Computed values

r2SCAN+rVV10 run on LiCdI3 (space group P-3m1) finished: magnetic moment = 0.0 μB/atom
r2SCAN+U run on LuMn2O5 (space group Pbam) finished: magnetic moment = 0.0 μB/atom
DFT-r2SCAN run on NaOs3O9 (space group P-3m1) finished: formation energy = -1.2 eV/atom
DFT-r2SCAN run on HfWC2 (space group P6_3/mmc), treated as non-magnetic finished: volume = 11 Å³/atom